First-principles data

* trigonal Ga₂ZnON₂ in #156: HSE06 calculated E_g^dir 2.13 eV, calculated band gap with SOC 2.12 eV
* InTiS2 in P63/mmc, start: r²SCAN: G0W0@r2SCAN τ_e at 2 eV (G₀W₀) 2.2 fs, electron IMFP at 2 eV (G0W0) 0.7 nm, inelastic lifetime τ of 2 eV holes in the G0W0 approximation 10.7 fs, hole IMFP at 2 eV (G0W0) 5.5 nm, electron IMFP at 5 eV (G0W0) 0.9 nm
* rhombohedral NbRbO₃ in #160: r2SCAN high-frequency relative permittivity 4.68, lowest optical phonon frequency at Γ 164 1/cm, highest phonon frequency at Γ with the non-analytical term correction 782 1/cm, mean polar phonon frequency 320 1/cm
* orthorhombic ordered Ga₀.₇₅Al₀.₂₅N in #31: an optimally tuned hybrid (PBE-based, with a spin-orbit correction) calculated lowest direct band gap minus fundamental band gap from the optimally tuned hybrid 0.00 eV
* Ba(IO3)2 in Pbcn: r2SCAN+rVV10 net magnetization 0.00 μB per atom
* B-type Dy₂O₃: r2SCAN+rVV10 E_f -3.95 eV per atom; vs experiment: Dy2O3 (Ia-3): formation enthalpy = -1863.1 kJ/mol, or -3.8619 eV/atom (298 K)
* monoclinic CdAg₂GeTe₃Se in #8: r2SCAN+rVV10 E_f -0.20 eV per atom
* Na3MgP in P4/nmm: PBEsol line resistivity at 8 nm linewidth and 300 K (square cross-section) 32.4 micro-ohm cm
* TlGeTe2 in P21/c, (110) surface: r2SCAN+rVV10 IP 4.52 eV
* monoclinic Sr₂Cs₂SbAsO₆ in #4: r2SCAN volume 23.2 Å^3/atom
* orthorhombic PdNi₂O₄ in #65: r2SCAN+U mass density 6.40 g/cm3, energy above the convex hull of competing phases 13 meV atom⁻¹
* trigonal Pa₃AgN₄S₂ in #164: HSE06 net magnetization 0.00 μB per atom
* scheelite ZrGeO₄: r2SCAN ε_∞ (r2SCAN) 4.53
* tetragonal ZnCu₅O₈ in #119: Boltzmann equation in the hybrid HSE06 HSE06 coherence fraction κ_C/(κ_P + κ_C) at 300 K 4.00 %, average frequency-normalised phonon broadening at 300 K at the HSE06 level 1.5 %
* Be3PtTe4 in P42/mmc: r2SCAN+rVV10 bulk modulus 68 GPa
* hexagonal RuHfSi in #189: r2SCAN E_f -0.98 eV per atom